Calculated properties

compound & space group & system & theory & remark & result \\
\hline
(010)-oriented Rh$_2$BaSi$_2$ surface & P2$_1$/c, No. 14 & 13.3 Å film & r2SCAN & - & γ$_{surf}$ 1.32 J/m² \\
BiTlNaCs & R3m, No. 160 & Se-on-Bi substitution, 1 in 8 & PBEsol & - & substitutional energy -1.42 eV \\
(101)-oriented Ni$_4$Co$_2$Zr surface & I4/mmm, No. 139 & 11.0 Å film & AM05 & - & density of electronic states g(E) within roughly 0.2 eV on either side of the Fermi level 1.234 states/eV per atom; spin polarisation in the vicinity of the Fermi level -47.00 %; maximum local spin moment 1.575 μ_B \\
MgCaTe$_2$O$_8$ & P$\bar{3}$m1, No. 164 & - & PBEsol & - & G$_H$ 11.21 GPa; Young's modulus (Voigt–Reuss–Hill average) 31.90 GPa; elastic modulus C$_{11}$ 125.7 GPa; elastic modulus C$_{12}$ 79.42 GPa; elastic modulus C$_{13}$ 39.43 GPa; elastic modulus C$_{33}$ 86.74 GPa \\
hexagonal perovskite Ta$_4$Ba$_5$O$_{15}$ & - & - & r2SCAN & - & formation energy -3.31 eV atom⁻¹ \\
SrHOBr & P6$_3$mc, No. 186 & N-on-O substitution, 1 in 8 & PBE0 & doubtful: differences from other cells or methods may come from unequal k-meshes, smearings or other settings & maximum local spin moment 0.255 μ_B \\
Ba2PtPdGa6 & R-3m & (11-20) surface, 9.8 Å film & WC & doubtful: the cells may differ in a second way, such as a distortion that only some of them made, so their differences needn't come from the stated change & vacuum work function 3.56 eV \\
ordered Ag$_3$Ga$_{0.5}$Al$_{0.5}$ & P4/mmm, No. 123 & neutral O interstitial, 32-atom cell & HSE06 & - & density of electronic states g(E) within roughly 0.4 eV on either side of the Fermi level 0.235 states/eV per atom \\